r2SCAN run on CaC2-type barium peroxide finished: K_0 = 77 GPa [experiment: bulk modulus 105 GPa]
r2SCAN+rVV10 run on S19Y10 [P4_2/n] finished: K_0 = 91 GPa